Simulation summary

Compound, Space group, System, Functional, Remark, Result, experimental value
MgCuSe2, P4mm, -, rev-vdW-DF2, -, V/N 23.1 Å^3/atom, -
monoclinic ordered Ge₀.₂₅Si₀.₇₅O₂, #12, -, HSE06@PBE, -, calculated smallest direct gap 5.541 eV, -
monoclinic Mo3 Re1 S5 Se3, #6, -, PBE+D3(BJ), -, a 5.521 Å; unit-cell parameter b 3.190 Å; cell length c 12.33 Å; mass per unit volume 6.665 g/cm^3; mean nearest-neighbor separation 2.424 Å; conventional unit cell angle β 90.14 degrees, -
triclinic As2 F12 K1 Tl1, #2, -, r2SCAN, doubtful: it includes the strain energy of another functional's geometry, heat of formation -2.49 eV/atom, -
TiTaAl4, Amm2, -, LDA, -, V/N 15.2 Å^3/atom, -
monoclinic Nb1 O5 Ta1, #10, ε_biax = -2.4% in the (001) plane, PBEsol, -, V/N 16.6 Å^3/atom, -
orthorhombic Al1 Cu1 Ru1 W1, #47, at a pressure of 7.5 GPa, PBE, -, D(E) averaged from about 0.2 eV below to about 0.2 eV above EF 0.469 states/eV per atom; average Fermi velocity 5.101 10⁵ m/s, -
cubic ordered W₀.₅Mo₀.₅O₃, #225, uniaxial strain ∥ [111]: +1%, PBE, -, a 7.648 Å; mass per unit volume 5.580 g/cm^3; mean nearest-neighbor separation 1.910 Å; minimum first-shell coordination distance d_min of Mo 1.909 Å; largest Mo–ligand distance in the first coordination shell 1.909 Å; avg. transverse strain εT -0.359 %, -
Pt4Pd2Si3, Amm2, +3.38% shear strain between [010] and [100], rev-vdW-DF2, -, D(E) averaged from about 0.2 eV below to about 0.2 eV above EF 0.231 states/eV per atom, -
trigonal Al2 Ga1 In1 N4, #156, uniaxial strain ∥ [0001]: +3%, GLLB-SC, -, calculated VBM–CBM gap 1.90 eV, -
hexagonal Co2 Mo1 P4 V1, #187, uniaxial strain ∥ [0001]: -1.5%, PBE, -, "D(E) averaged from about 0.2 eV below to about 0.2 eV above EF 0.492 states/eV per atom; E_strain 2.701 meV per atom; uniaxial stress (+ tensile, − compressive) -4.168 GPa", -
L10 PtMn, -, -, PBE, "doubtful: the run may have ended in a false, metastable or unconverged electronic or spin state", D(E) averaged from about 0.4 eV below to about 0.4 eV above EF 0.572 states/eV per atom; highest spin magnetic moment among all atomic sites 3.510 Bohr magnetons, "ordered moment = 4.3 μB (tetragonal, for Mn, 290 K)"